Computed values

Within DFT-r2SCAN, an O atom (bonded to 4 In; 3.96 Å from the defect) at interstitial H (charge -1; as H on metal; nearest metals Zn at 1.7 Å, In at 1.9 Å, Zn at 2.2 Å, Zn at 3.3 Å and In at 3.5 Å) in amorphous In-Ga-Zn-O (In:Ga:Zn = 5:1:6) (remark: not checked against measurements; a learned potential made the glass; usually not the lowest form at this charge; without the cell's charged background, about 0.2 eV higher per unit of positive charge; with the core hole its sign may differ) is found to have an initial-state chemical shift of the O 1s binding energy from its mean in the defect-free film of 0.19 eV and an initial-state contribution to the O 1s binding energy shift, referenced to the same atom with no defect present of -0.23 eV. Within rev-vdW-DF2//r2SCAN+rVV10, the etch step HCl(g) → Cl (on 1 In) + H (on 1 As) (HCl splitting its H-Cl bond, starting over In and As) on bare (110) surface of In₀.₅Ga₀.₅As (supercell cross-section 1.46 nm²) (remark: not checked against measurements; the alloy is an ordered stand-in) is found to have an adsorption energy E_ads before reaction (negative = exothermic) of -0.47 eV, a reaction energy from separated reactants to product of -1.01 eV and a ΔE of the same dissociation, separated reactants to lowest-energy product found, bonding not necessarily as in the equation of -1.10 eV. A substitutional Sc impurity at the Zr site complexed with a substitutional F impurity at the O site in baddeleyite (ZrO₂) (charge +1, spin 1/2, on the O site with 3 Zr at a mean 2.09 Å, about C1 symmetry, nucleus: Zr with 7 O at 2.05 to 2.24 Å, 2.19 Å from the atom with the most spin) was studied in PBEsol on HSE06 geometries, where its CQ(⁹¹Zr) equals -20.6 MHz and its Voronoi atomic spin population ρ equals -0.012 electrons. the bond-breaking step Ir(CH₂CHCH₂)₃* → Ir(CH₂CHCH₂)₂(CH₂CHCH)* + hydrogen adatom on iridium (111) with a preadsorbed NH density of 3.7 nm⁻² (cell cross-section 1.61 nm^2) was studied in harmonic transition-state theory on r2SCAN+rVV10//rev-vdW-DF2 (remark: the same calculation in rev-vdW-DF2 missed its lab check on clean surfaces' barriers; counts from the reactant's rearranged layer; the top may be too high, as its layer is in a higher form than the reactant's; the search may have missed a lower arrangement of the layer; the barrier may be far too high, as the top wasn't joined to the reactant; the barrier may be too low, as DFT didn't follow the whole path; any barrier to entering the layer is left out; no saddle, as the path falls straight to the products; may be too fast, as any rise to the separated fragments isn't counted), where its log10 of the reactive uptake coefficient at 300 °C, excluding site blocking by the layer equals -0.2. The etch step (*O)3Si(OH) + H2O(g) → (*O)2Si(OH)2 + *OH (H2O breaking the Si-O back bond, with a neighbouring group of the surface as the proton's relay) on non-crystalline SiO₂ with free OH at an areal density of 1.4 nm⁻² (Si site with initial Si-O bond lengths of 1.62, 1.63, 1.65 and 1.66 Å, cleavage of the 1.63 Å bond, 1.45 nm² surface cell) was studied in r2SCAN+rVV10 (remark: one patch of a glass that a learned potential made; one site of one small amorphous model; other bonds change too; the surface is metastable, as it has a lower form), where its outward dipole moment of the cell with the products adsorbed, relative to the unreacted surface equals 0.33 e Å. Within DFT-HSE06, a substitutional Pt impurity at the Ti site in tetragonal SrTiO₃ [#140] (charge +1, spin 1/2, about C1 symmetry, nucleus: Pt with 6 O at 1.93 to 1.99 Å, part of the defect and with the most spin) (remark: transition-metal guests' couplings missed their lab check; much of the isotropic part may be the PAW potential's error; some of the distortion may be the host's own; the orbital term is left out, and may be large) is found to have a ¹⁹⁵Pt principal hyperfine coupling constant (smallest in magnitude) of -403 MHz, an intermediate-magnitude principal value of the ¹⁹⁵Pt hyperfine tensor of -408 MHz, a largest-magnitude principal value of the ¹⁹⁵Pt hyperfine tensor of -1053 MHz and a core-polarization term of ¹⁹⁵Pt A_iso of -979 MHz. the H interstitial near the interfaces of a HfO₂/SiO₂/Si(001) gate stack (0.5 Å into the amorphous SiO2 from interface 4, the lower (001) face of Si against SiO2, bonded to 1 O at charge +1, bonded to 1 Si at charge -1, Fermi level at the VBM of Si, against H2 molecules) was studied in DFT-r2SCAN (remark: one site in one model; its rebonding leaves an atom further out short of a bond; not checked against measurements), where its formation energy of the 0 charge state equals 1.42 eV. the reaction Sc(MeCp)3* → Sc(MeCp)2* + (MeCp)* on Al/Sc-terminated Al3Sc(111) precovered with 6.9 H per nm² (cell cross-section 2.03 nm^2) was studied in rev-vdW-DF2 (remark: this method missed its lab check on clean surfaces' barriers; the surface itself rearranges; the barrier may be too high, as the path starts above the reactants' lowest state; the search may have missed a lower arrangement of the layer; no saddle was found on the path), where its ΔE_max of the proposed path vs. adsorbed reactant equals 0.47 eV. An In atom (bonded to 6 O; 3.39 Å from the defect) at interstitial H (charge -1; as H on metal; nearest metals Zn at 1.7 Å, In at 1.8 Å, Zn at 2.8 Å, Ga at 3.1 Å and In at 3.2 Å) in amorphous In-Ga-Zn oxide (In:Ga:Zn = 3:1:1) was studied in DFT-r2SCAN (remark: not checked against measurements; a learned potential made the glass; usually not the lowest form at this charge; without the cell's charged background, about 0.2 eV higher per unit of positive charge; with the core hole its sign may differ), where its initial-state chemical shift of the In 1s binding energy from its mean in the defect-free film equals -0.16 eV and its initial-state contribution to the In 1s binding energy shift, referenced to the same atom with no defect present equals -0.02 eV. Within r2SCAN+rVV10, the band of the symmetric Ti-O stretch of OH bonded to three Ti (mixed with the symmetric Ti-O stretch of O bonded to three Ti; the lower in wavenumber of 2 such; one mode per cell) on TiN(111) with one monolayer of O continuing the lattice at the next N sites, every third O carrying H (supercell cross-section 0.9 nm²) (remark: not checked against measurements; an idealized termination) is found to have a surface-normal component of the infrared intensity per cell of 0.6 km/mol. Within DFT-r2SCAN, an O atom (of a hydroxyl; neighbours Ga at 2.09 Å (which has 6 O), In at 2.14 Å (4 O), In at 2.26 Å (6 O); H at 0.990 Å; 0.99 Å from the defect) at two interstitial H from a split H2 (charge 0; as one H on metal and a hydroxyl; the metals nearest to either H are In at 1.8 Å, Ga at 2.6 Å, In at 2.7 Å, In at 2.7 Å and In at 2.8 Å) in a-In-Ga-O (cation ratio In:Ga = 2:1) (remark: such values missed their lab check; a learned potential made the glass) is found to have a C_Q(¹⁷O) of -4.57 MHz and an asymmetry parameter η of the electric field gradient tensor of 0.23. gaseous Cr(CO)4(N2) (name: tetracarbonyl(dinitrogen)chromium) was studied in G0W0@ωB97X-D3(BJ)//ωB97X-D3(BJ) (remark: not checked against measurements), where its binding energy of occupied level 1, counted from the highest, with levels of like energy grouped equals 7.7 eV, its binding energy of occupied level 2, counted from the highest, with levels of like energy grouped equals 7.9 eV, its binding energy of occupied level 3, counted from the highest, with levels of like energy grouped equals 14.0 eV, its binding energy of occupied level 4, counted from the highest, with levels of like energy grouped equals 14.0 eV, its binding energy of occupied level 5, counted from the highest, with levels of like energy grouped equals 15.1 eV and its binding energy of occupied level 6, counted from the highest, with levels of like energy grouped equals 15.5 eV. Within DD-r2SCAN + one-dimensional multiphonon theory with HSE06 coupling, a substitutional Mo impurity at the Al site in corundum (Al₂O₃) (N↑ − N↓ equivalent to 2 μB at q = -1 and 1 μB at q = -2) (remark: such values missed their lab check badly, and real capture can be far faster) is found to have a σn (direct multiphonon, 300 K, q = -1) of 8.6e-19 cm². An O atom (bonded to 1 In and 3 Zn; 2.57 Å from the defect) at two interstitial H from a split H2 (charge 0; as one H on metal and a hydroxyl; the metals nearest to either H are Zn at 1.7 Å, Zn at 1.8 Å, Zn at 2.2 Å, In at 2.6 Å and In at 2.8 Å) in amorphous In-Ga-Zn-O (In:Ga:Zn = 2:1:3) was studied in HSE06 on r2SCAN geometries (remark: such values missed their lab check; a learned potential made the glass), where its C_Q(¹⁷O) equals -2.29 MHz. A substitutional Ca impurity at the Al site in AlN (charge +1, spin 1, about Cs symmetry, nucleus: Al with 4 N at 1.85 to 1.94 Å, 1.94 Å from the atom with the most spin, mean of 2 alike) was studied in r2SCAN on HSE06 geometries, where its ²⁷Al quadrupolar coupling constant equals 8.64 MHz and its Voronoi atomic spin population ρ equals -0.003 electrons. Within harmonic transition-state theory on r2SCAN+rVV10//rev-vdW-DF2, C2* → 2 C* on the Al/Ru-terminated RuAl(110) surface (remark: the same calculation in rev-vdW-DF2 missed its lab check on barriers; the slab's lower magnetic state isn't used) is found to have a 200 °C forward rate constant, log10(k/s⁻¹) of 1.3, a 300 °C forward rate constant, log10(k/s⁻¹) of 3.4, a 400 °C forward rate constant, log10(k/s⁻¹) of 4.8 and a log10 of the site-normalized backward rate constant in s⁻¹ at unit coverages, 300 °C of -5.6. Within LAK on r2SCAN geometries, an O atom (bonded to 3 In and 1 Zn; 3.81 Å from the defect) at an O vacancy holding one H (charge -1; as H on metal; the missing O was bonded to 1 In, 1 Ga and 1 Zn; nearest metals Zn at 1.7 Å, In at 1.9 Å, Ga at 2.3 Å, Ga at 2.6 Å and Ga at 3.1 Å) in amorphous form of InGaZnO₄ (remark: such values missed their lab check; a learned potential made the glass; it may ionize in a larger cell; metals trap two of the electrons, and in HSE06 such forms are almost never as stable as charge +1) is found to have a C_Q(¹⁷O) of -2.67 MHz. Within transition-state theory with Eckart tunneling on ωB97M-V//ωB97X-D3(BJ), the gas-phase reaction SnCl₃F + HF → SnCl₂F₂ + HCl (remark: this method missed its lab check on rates) is found to have a log10 of the ratio of reaction rate to collision rate at 100 °C in the high-pressure limit of -11.7, a log10 of the ratio of reaction rate to collision rate at 200 °C in the high-pressure limit of -10.1, a log10 of the ratio of reaction rate to collision rate at 300 °C in the high-pressure limit of -9.0 and a log10 of the ratio of reaction rate to collision rate at 400 °C in the high-pressure limit of -8.3. Within r2SCAN+rVV10, an S atom (bonded to 4 F, and to Cu of the surface) of intact adsorbed SF4 on clean Cu(111) surface (at a coverage of 1.14/nm²) is found to have a minimum bond distance r_min(S–F) of 1.57 angstrom, a max. S-F bond distance of 1.69 angstrom, a d(S–Cu_surf) of 2.29 angstrom and a vertical distance above the highest heavy atom of the adsorbate-free surface of 2.3 angstrom. Within TASK on r2SCAN+rVV10 geometries, a short-circuited metal-insulator-metal stack (metal: Pt(111), insulator: wurtzite AlN(0001)) (8 cation planes thick, fcc Pt strained to fit the film, abrupt single-domain model, with 1 N removed and 1 O added for each outermost cation at its top interface, polarized toward the top interface) (remark: not checked against measurements; an electrode reconstructed) is found to have an internal electric field along the film normal (positive along the polarization) of -17.4 MV/cm. Rh(acac)(cod) adsorbed on Rh(211) precovered with 7.9 O per nm² (1.78 nm² cell, acac: acetylacetonate, cod: 1,5-cyclooctadiene) was studied in r2SCAN+rVV10//rev-vdW-DF2 (remark: the same calculation in rev-vdW-DF2 missed its lab check on clean surfaces; the surface itself rearranges; the clean surface was searched harder than the layer; the slab's lower magnetic state isn't used; it binds differently on the clean surface), where its adsorption energy penalty vs. the clean surface (positive = weaker binding) equals 2.17 eV. Within DFT-PBEsol, the band of the C-C stretch of CH bonded to two C and Ru (mixed with the bend of CH bonded to two C and Ru; the higher in wavenumber of 2 such; 2 modes per cell) at the reacting site after the step Si-H* + RuCp2 → Si-Ru(C5H5)* + CpH on (2×1)-reconstructed Si(100) surface with each dimer atom capped by a single H (supercell cross-section 1.2 nm²) (remark: the product may have lower forms) is found to have an intensity-weighted band centre (harmonic) of 1346 cm^-1. Within DFT-HSE06, interstitial Ar in alpha-Ga2O3 [R-3c] (remark: the carriers may be the host's own; a lower state may be missing; the guest may have taken a host atom's site; the host's gap may be too narrow; this method missed its lab check) is found to have an E(4+/2+) - E_VBM of 1.07 eV and an E_CBM - E(4+/2+) of 3.56 eV. a vacuum-separated ZrO₂ (001) slab containing 6 cation layers and constructed from the monoclinic structure (space group P21/c) ((2×1) surface supercell, unpassivated, 1 Al_Zr + 1 F_O per 54 Å², dopants in the subsurface (second) cation layer) was studied in one-shot HSE06 on r2SCAN+rVV10 orbitals and geometries (remark: not checked against measurements), where its ΔE_sol per Al dopant, α-Al2O3 + HF → m-ZrO₂ + H₂O equals -0.292 eV per Al. Within r2SCAN ΔSCF on HSE06 geometries, an O atom (bonded to 3 Hf at 2.00 to 2.12 Å; 2.6 Å from the defect's centre; 3.8 Å into the amorphous HfO2 from the interface) at an O vacancy (charge 0; 3.2 Å into the amorphous HfO2 from the interface) in a stack of HfO2 on Si(001) (remark: atoms' shifts narrowly missed their lab check; one small model of the interface) is found to have an O 1s XPS peak shift toward higher binding energy from the average position inside the amorphous HfO₂ before the defect is introduced of 0.35 eV. Within r2SCAN on HSE06 geometries, a substitutional Ti impurity at the Y site in cubic Y₂O₃ [#206] (charge +2, spin 1/2, on the Y site with 6 O at a mean 2.28 Å, about C1 symmetry, nucleus: Y with 6 O at 2.21 to 2.40 Å, 2.25 Å from the atom with the most spin) is found to have a Voronoi atomic spin population ρ of -0.013 electrons. An O atom (bonded to 1 Si at 1.60 Å and 1 Al at 1.76 Å with an angle of 131°; 5.1 Å from the defect's centre; 0.5 Å into the amorphous Al2O3 from the interface) at an O vacancy (charge 0; 2.6 Å into the amorphous Al2O3 from the interface) in a stack of a-Al₂O₃/a-SiO₂ stack was studied in PBEsol ΔSCF on HSE06 geometries (remark: atoms' shifts narrowly missed their lab check; one small model of the interface), where its O 1s XPS peak shift toward higher binding energy from the average position inside the amorphous Al₂O₃ before the defect is introduced equals -0.52 eV, its initial-state O 1s CLS vs. the mean line of the defect-free a-Al₂O₃ interior equals -0.67 eV and its screening contribution to the O 1s binding-energy shift with respect to the average inside the a-Al₂O₃ without the defect equals 0.15 eV. the aqueous cleavage of the Si-O bond of Si(OSi(OH)3)2F-OSi(OH)3 (a cluster model of SiO2) by OH⁻ (3 further explicit waters, etchant at 1 mol/L, an alternative to the lowest path found, associative path) was studied in LC-ωPBE-D3(BJ)/SMD//B3LYP-D4 (remark: this method missed its lab check), where its Δ‡G at 25 °C (greatest increase from the reactants or any preceding local minimum) equals 54.2 kJ/mol. Within HSE06 on r2SCAN+rVV10 geometries, polar Pca2₁ HfO₂ containing Y on 6.25% of cation sites together with compensating O-site vacancies on 1.56% of O sites ((111) thin film, in-plane biaxial strain +2%, one Hf₃₀Y₂O₆₃ quasirandom supercell, homogeneous ferroelectric switching along the polar/spacer layer-exchange path) (remark: not checked against measurements; may be too low, as this method's own top may lie elsewhere; another path to the same state is lower) is found to have a ferroelectric switching barrier of 40.3 meV per formula unit. SiH4 adsorbed on Ni/Si-terminated NiSi(111) precovered with 1.3 iPr-amd per nm² (1.54 nm² cell, iPr-amd: N,N'-diisopropylacetamidinate) was studied in rev-vdW-DF2 (remark: an adsorbed state may be short-lived), where its length of the longest Si-H bond within the adsorbed species equals 1.50 angstrom. Within LAK on r2SCAN geometries, InGaZnO₄:Ge (R3m) at a doping concentration of 4.9×10²⁰ cm⁻³ (4% of In replaced) (Ga/Zn layer-ordered crystal, periodic neutral dopants, pristine r2SCAN cell, no SOC) (remark: not checked against measurements) is found to have a Fermi energy above the conduction band edge for jellium doping of the pure host to the same electron density of 0.763 eV. the aqueous Zr(OH)₃-OZr(OH)₃ + HF reaction (Zr–O cleavage, ZrO₂ cluster model) (no extra explicit waters, [etchant] = 1 mol/L, route where the incoming group first coordinates the metal) was studied in LC-ωPBE-D3(BJ)/SMD//B3LYP-D4 (remark: this method missed its lab check; the metal has fewer neighbors than in many solids, so may react far more easily than its film; the metal may hold too few waters; ωB97M-V's barriers on metals are below measured ones; forms with a further bridge, which can be much lower, were left out), where its Δ‡G at 25 °C (greatest increase from the reactants or any preceding local minimum) equals 60.5 kJ/mol and its log10 of the Eyring rate constant per bond (s⁻¹) at 25 °C and 1 M etchant equals 2.2.